Task: estimate the DFT (r2SCAN) result for Ta$_{4}$CoNi (Cmmm) (superlattice with a 2 + 2 repeat).
Answer: density of states within about 0.4 eV of the Fermi energy 0.859 states/eV per atom

Task: estimate the DFT-PBEsol result for Sc$_{2}$B (Fd$\bar{3}$m).
Answer: density of states within about 0.4 eV of the Fermi energy 1.440 states/eV per atom

Task: estimate the DFT (r2SCAN) result for LaAg$_{2}$AlPb (I4mm) (superlattice with a 1 + 1 repeat).
Answer: density of states within about 0.4 eV of the Fermi energy 0.380 states/eV per atom

Task: estimate the DFT (r2SCAN) result for Pt$_{10}$InPb (Pmmm).
Answer: density of states within about 0.4 eV of the Fermi energy 0.802 states/eV per atom

Q: What does DFT (r2SCAN) give for Mg$_{4}$Ru$_{2}$CuAg (P4/mmm) (superlattice with a 3 + 3 repeat)?
A: The density of states within about 0.4 eV of the Fermi energy is 0.458 states/eV per atom.

Task: estimate the DFT-PBEsol result for HfZrIr3Ni3 (Pmmm) (2 + 2 superlattice).
Answer: density of states within about 0.4 eV of the Fermi energy 0.800 states/eV per atom

Task: estimate the DFT (r2SCAN) result for NbMoNi$_{6}$ (P$\bar{6}$m2) (superlattice with a 1 + 1 repeat).
Answer: density of states within about 0.4 eV of the Fermi energy 0.746 states/eV per atom

Task: estimate the OFR2 result for Hf$_{4}$Co$_{2}$NiPd (Pmm2) (superlattice with a 2 + 2 repeat).
Answer: density of states within about 0.4 eV of the Fermi energy 0.736 states/eV per atom

Task: estimate the MS0 result for AuCu$_{2}$S$_{2}$ (I4/mmm).
Answer: density of states within about 0.4 eV of the Fermi energy 0.198 states/eV per atom

Task: estimate the DFT (LDA) result for L12 NbCo3 (Pm-3m).
Answer: density of states within about 0.4 eV of the Fermi energy 1.151 states/eV per atom

Q: What does DFT-PBEsol give for ordered Ba$_{0.5}$Sr$_{0.5}$Sb$_{2}$ (P$\bar{1}$) (superlattice with a 2 + 2 repeat)?
A: The density of states within about 0.4 eV of the Fermi energy is 0.300 states/eV per atom.

Q: What does DFT-PBEsol give for Ir$_{3}$Rh$_{3}$Sn$_{2}$ (R$\bar{3}$m) (superlattice with a 1 + 1 repeat)?
A: The density of states within about 0.4 eV of the Fermi energy is 1.053 states/eV per atom.

Q: What does DFT-PBEsol give for CuAuSn (I4/mmm)?
A: The density of states within about 0.4 eV of the Fermi energy is 0.303 states/eV per atom.

Task: estimate the hybrid DFT (HSE06) result for RhIn2 (Fm-3m).
Answer: density of states within about 0.4 eV of the Fermi energy 0.415 states/eV per atom

Q: What does DFT (r2SCAN) give for AgIn (Pnma)?
A: The density of states within about 0.4 eV of the Fermi energy is 0.304 states/eV per atom.

Q: What does DFT-PBEsol give for Zr$_{2}$Ir$_{4}$SnSi (Amm2) (superlattice with a 1 + 1 repeat)?
A: The density of states within about 0.4 eV of the Fermi energy is 0.581 states/eV per atom.